DFT results

We ran transition-state theory on ωB97M-V//r2SCAN+rVV10 on pentakis(dimethylamido)tantalum adsorbed on a full inhibitor layer of acetic acid (bound by AcOH + OH* → C2H3O2* + H2O; 3.4 per nm²) on amorphous SiO<sub>2</sub> surface bearing 4.1 OH groups per nm² (1.45 nm² cell, gas at 10 Pa) (remark: not checked against measurements; one patch of a glass that a learned potential made; the slab has a lower form; with estimated vibrations) and found that its log10 θ<sub>eq</sub> of the intact molecule at 250 °C, neglecting reactions is -10.9.